Computed values

| compound | symmetry | case | theory | result | experiment |
|---|---|---|---|---|---|
| Bi2 Ga3 In1 P2 | No. 6 | - | GGA-PBEsol | N(E) within ~0.2 eV of EF 0.171 states/eV per atom | - |
| Sc4PSb3 | Cmmm | - | mBEEF | N(E) within ~0.2 eV of EF 0.143 states/eV per atom | - |
| Cd1 Mg1 O4 Zn2 | No. 111 | - | BLYP | calculated VBM–CBM gap 0.98 eV | - |
| B1 aluminium nitride | - | at a pressure of 20 GPa | PBEsol on HSE06 bands + spin-orbit coupling | electron mobility (directional average, 300 K) 970.4 cm2/V·s; Tr(μh)/3 at T = 300 K 96.25 cm2/V·s | AlN (P63mc) at ambient pressure: electron mobility = 426 cm²/(V s); AlN (wurtzite, P63mc) at ambient pressure: hole mobility = 14 cm²/(V s) (highest value) |
| Pd2 Pt1 | No. 164 | +3% (0001) biaxial strain | HSE12s | atomic volume 15.2 A^3/atom | - |
| Al3 As1 Ga2 P4 | No. 44 | -2.4% (010) biaxial strain | GGA-PBEsol | E_strained − E_unstrained 13.13 meV per atom; average in-plane stress (σxx + σyy)/2 (tensile > 0) -4.274 GPa | - |
| In5P2As3 | Cm | at 6 GPa | HSE06 | atomic volume 25.2 A^3/atom | - |
| Ir1 Ti4 Zn1 | No. 123 | - | HSE06 | calculated VBM–CBM gap 0.00 eV | - |